Formula & System & Method & Mean separation of the defect's sulfur atom from 2 neighbouring zirconium atoms [Å] & net μ$_{spin}$ [Bohr magnetons] \\
\hline
baddeleyite (zirconia) & O-site S, net charge 0, oxygen site of coordination number 3, defect symmetry C1 & DFT-r2SCAN & 2.403 & 0 \\